GGA-PBEsol predicts that rhombohedral Ir₃NiSi₄ (No. 146) has a mass density of 12.14 g cm⁻³, a mean nearest-neighbour distance of 2.419 angstrom, a lattice parameter a of 6.615 angstrom, a c-axis lattice parameter of 8.097 angstrom and an average nearest-neighbor distance at the 13-coordinate Ir site of 2.694 angstrom.

GGA-PBEsol predicts that CsAuO2 (Cmcm) has a lattice parameter a of 5.146 angstrom, a unit cell dimension b of 12.35 angstrom, a c-axis lattice parameter of 6.047 angstrom, a mass density of 6.254 g cm⁻³ and a mean nearest-neighbour distance of 2.230 angstrom.

MACE-MPA-0 (machine-learned potential) predicts that α-nickel monosulfide (biaxially strained by -1% in the (0001) plane) has a lowest zone-center optical phonon frequency (negative if imaginary) of 82.55 cm⁻¹.

WC gives tetragonal AuCu₂ (No. 139) an electronic DOS in a window of about ±0.2 eV centered on the Fermi energy of 0.292 states/eV per atom and a ⟨vF⟩ of 10.47 10⁵ m/s.

In the lab, unstrained In4Se3 (Pnnm) shows a band gap of 0.65 eV (approximate). GGA-PBE gives orthorhombic In₄Se₃ (tetraindium triselenide) (No. 58) (under biaxial strain of +3.6% in the (001) plane, other dimensions fixed) (remark: doubtful: the gap is so narrow that the bands may be crossed or inverted) a computed minimum direct energy gap of 0.127 eV.

rSCAN predicts that monoclinic SnGe (No. 12) (biaxially strained by +4.5% in the (010) plane) has an electronic DOS in a window of about ±0.2 eV centered on the Fermi energy of 0.424 states/eV per atom.

PBE+D3(BJ) gives HfSe2 (P63/mmc) (at 2 GPa) an electronic DOS in a window of about ±0.2 eV centered on the Fermi energy of 0.194 states/eV per atom and an enthalpy referenced to the octahedrally coordinated 1T polymorph of 176.5 meV atom⁻¹.

DFT-LDA gives GaSb2P2As (P3m1) a mass density of 4.720 g cm⁻³, a mean nearest-neighbour distance of 2.494 angstrom, a lattice parameter a of 3.834 angstrom, a c-axis lattice parameter of 12.44 angstrom and an average nearest-neighbor distance at the 4-coordinate Sb site of 2.764 angstrom.

GGA-PBEsol gives tetragonal CoRhAl₂ (No. 123) (remark: doubtful: it includes the strain energy of another functional's geometry) an E_f of -0.84 eV per atom.

GGA-PBEsol predicts that tetragonal YBaCuFeO₅ (No. 99) (biaxially strained by +1.2% in the (001) plane) has a strain component in the direction normal to (001) of -1.286 %.

RPBE gives Mo2RhPt (Pmm2) (+1.6% biaxial strain in the (100) plane) (remark: doubtful) a ⟨vF⟩ of 4.080 10⁵ m/s.

DFT-LDA gives Li2TiGeO5 (P4/nmm) a computed energy gap of 3.52 eV.